Task: estimate the DFT-r2SCAN result for Ca2Y2Zn3 (R-3m).
Answer: shear modulus 23.3 GPa, modulus of elasticity 58.0 GPa, Poisson's ratio 0.24, theoretical density 4.12 g/cm3, hydrostatic bulk modulus 36.9 GPa and Ranganathan–Ostoja-Starzewski anisotropy index 0.17

Task: estimate the DFT-r2SCAN result for Hf2InNb (P4/mmm, tetragonal).
Answer: shear modulus 49.2 GPa, modulus of elasticity 129 GPa, Poisson's ratio 0.31, theoretical density 11.2 g/cm3, hydrostatic bulk modulus 115 GPa and Ranganathan–Ostoja-Starzewski anisotropy index 1.7

Q: What does DFT-r2SCAN give for NRhTi2 (R-3m, rhombohedral)?
A: The shear modulus is 83.9 GPa, the modulus of elasticity is 224 GPa, the Poisson's ratio is 0.33, the theoretical density is 7.18 g/cm3, the hydrostatic bulk modulus is 226 GPa and the Ranganathan–Ostoja-Starzewski anisotropy index is 3.3.

Q: What does DFT-r2SCAN give for HgNa2Pb (Cmcm, orthorhombic)?
A: The shear modulus is 11.2 GPa, the modulus of elasticity is 27.9 GPa, the Poisson's ratio is 0.25, the theoretical density is 6.55 g/cm3, the hydrostatic bulk modulus is 18.5 GPa and the Ranganathan–Ostoja-Starzewski anisotropy index is 0.22.

Task: estimate the DFT-r2SCAN result for La2Pd2Pt (Immm, orthorhombic).
Answer: shear modulus 23.3 GPa, modulus of elasticity 64.4 GPa, Poisson's ratio 0.38, theoretical density 9.91 g/cm3, hydrostatic bulk modulus 89.2 GPa and Ranganathan–Ostoja-Starzewski anisotropy index 1.4

Q: What does DFT-r2SCAN give for Au6CuNi (I4/mmm, tetragonal)?
A: The shear modulus is 23.8 GPa, the modulus of elasticity is 67.9 GPa, the Poisson's ratio is 0.43, the theoretical density is 17 g/cm3, the hydrostatic bulk modulus is 158 GPa and the Ranganathan–Ostoja-Starzewski anisotropy index is 4.7.

Q: What does DFT-r2SCAN give for Mn4NbV (F-43m, cubic)?
A: The shear modulus is 81.6 GPa, the modulus of elasticity is 192 GPa, the Poisson's ratio is 0.17, the theoretical density is 7.29 g/cm3, the hydrostatic bulk modulus is 98.2 GPa and the Ranganathan–Ostoja-Starzewski anisotropy index is 0.02.

Q: What does DFT-r2SCAN give for V3WMo3 (P21/m)?
A: The shear modulus is 87.9 GPa, the modulus of elasticity is 236 GPa, the Poisson's ratio is 0.34, the theoretical density is 10.2 g/cm3, the hydrostatic bulk modulus is 247 GPa and the Ranganathan–Ostoja-Starzewski anisotropy index is 0.61.

Task: estimate the DFT-r2SCAN result for AsGaV6 (Pm-3, cubic).
Answer: shear modulus 69.0 GPa, modulus of elasticity 185 GPa, Poisson's ratio 0.34, theoretical density 7.05 g/cm3, hydrostatic bulk modulus 193 GPa and Ranganathan–Ostoja-Starzewski anisotropy index 0.15

Q: What does DFT-r2SCAN give for CS3Sc4 (Cmmm, orthorhombic)?
A: The shear modulus is 82.8 GPa, the modulus of elasticity is 200 GPa, the Poisson's ratio is 0.21, the theoretical density is 3.62 g/cm3, the hydrostatic bulk modulus is 115 GPa and the Ranganathan–Ostoja-Starzewski anisotropy index is 0.18.

Task: estimate the DFT-r2SCAN result for AlCo2Ge (Fm-3m, cubic).
Answer: shear modulus 95.9 GPa, modulus of elasticity 247 GPa, Poisson's ratio 0.29, theoretical density 7.85 g/cm3, hydrostatic bulk modulus 197 GPa and Ranganathan–Ostoja-Starzewski anisotropy index 0.25

Task: estimate the DFT-r2SCAN result for LiSnTm (P63mc, hexagonal).
Answer: shear modulus 47.9 GPa, modulus of elasticity 113 GPa, Poisson's ratio 0.18, theoretical density 7.33 g/cm3, hydrostatic bulk modulus 59.3 GPa and Ranganathan–Ostoja-Starzewski anisotropy index 0.09

Q: What does DFT-r2SCAN give for Ni3Rh4 (Cm, monoclinic)?
A: The shear modulus is 114 GPa, the modulus of elasticity is 294 GPa, the Poisson's ratio is 0.29, the theoretical density is 11.1 g/cm3, the hydrostatic bulk modulus is 231 GPa and the Ranganathan–Ostoja-Starzewski anisotropy index is 0.62.

Task: estimate the DFT-r2SCAN result for AuCuY (P-6m2, hexagonal).
Answer: shear modulus 21.1 GPa, modulus of elasticity 59.1 GPa, Poisson's ratio 0.40, theoretical density 9.68 g/cm3, hydrostatic bulk modulus 91.1 GPa and Ranganathan–Ostoja-Starzewski anisotropy index 0.76

Q: What does DFT-r2SCAN give for InNZr3 (Cmcm, orthorhombic)?
A: The shear modulus is 78.6 GPa, the modulus of elasticity is 197 GPa, the Poisson's ratio is 0.26, the theoretical density is 7.21 g/cm3, the hydrostatic bulk modulus is 132 GPa and the Ranganathan–Ostoja-Starzewski anisotropy index is 0.34.

Q: What does DFT-r2SCAN give for GaNi6Sc2 (C2/m, monoclinic)?
A: The shear modulus is 50.3 GPa, the modulus of elasticity is 136 GPa, the Poisson's ratio is 0.35, the theoretical density is 7.14 g/cm3, the hydrostatic bulk modulus is 154 GPa and the Ranganathan–Ostoja-Starzewski anisotropy index is 0.85.

Q: What does r²SCAN+U give for CuF6Fe (R-3, rhombohedral)?
A: The shear modulus is 42.1 GPa, the modulus of elasticity is 89.6 GPa, the Poisson's ratio is 0.06, the theoretical density is 4.07 g/cm3, the hydrostatic bulk modulus is 28.0 GPa and the Ranganathan–Ostoja-Starzewski anisotropy index is 3.0.

Task: estimate the DFT-r2SCAN result for cesium ruthenate(VI) (Cs2RuO4) (Pnma, orthorhombic).
Answer: shear modulus 10.1 GPa, modulus of elasticity 26.4 GPa, Poisson's ratio 0.31, theoretical density 4.51 g/cm3, hydrostatic bulk modulus 22.8 GPa and Ranganathan–Ostoja-Starzewski anisotropy index 0.33

Q: What does DFT-r2SCAN give for Sc4GaN3 (P63/mmc)?
A: The shear modulus is 113 GPa, the modulus of elasticity is 271 GPa, the Poisson's ratio is 0.20, the theoretical density is 4.47 g/cm3, the hydrostatic bulk modulus is 151 GPa and the Ranganathan–Ostoja-Starzewski anisotropy index is 0.03.

Q: What does DFT-r2SCAN give for Cu3Ni (P-6m2, hexagonal)?
A: The shear modulus is 64.6 GPa, the modulus of elasticity is 173 GPa, the Poisson's ratio is 0.34, the theoretical density is 9.28 g/cm3, the hydrostatic bulk modulus is 177 GPa and the Ranganathan–Ostoja-Starzewski anisotropy index is 0.45.

Q: What does DFT-r2SCAN give for CaLaPt2Si2 (P-3m1, trigonal)?
A: The shear modulus is 33.3 GPa, the modulus of elasticity is 89.5 GPa, the Poisson's ratio is 0.35, the theoretical density is 7.97 g/cm3, the hydrostatic bulk modulus is 88.6 GPa and the Ranganathan–Ostoja-Starzewski anisotropy index is 0.43.

Q: What does DFT-r2SCAN give for Ru3Ga2Al (Cmmm)?
A: The shear modulus is 110 GPa, the modulus of elasticity is 283 GPa, the Poisson's ratio is 0.29, the theoretical density is 9.70 g/cm3, the hydrostatic bulk modulus is 226 GPa and the Ranganathan–Ostoja-Starzewski anisotropy index is 0.25.

Task: estimate the DFT-r2SCAN result for AgAl2Y6 (Immm, orthorhombic).
Answer: shear modulus 29.5 GPa, modulus of elasticity 74.4 GPa, Poisson's ratio 0.26, theoretical density 4.60 g/cm3, hydrostatic bulk modulus 51.7 GPa and Ranganathan–Ostoja-Starzewski anisotropy index 0.29

Q: What does DFT-r2SCAN give for O8Pd6Sc (Fm-3m, cubic)?
A: The shear modulus is 32.7 GPa, the modulus of elasticity is 92.0 GPa, the Poisson's ratio is 0.41, the theoretical density is 6.34 g/cm3, the hydrostatic bulk modulus is 163 GPa and the Ranganathan–Ostoja-Starzewski anisotropy index is 0.02.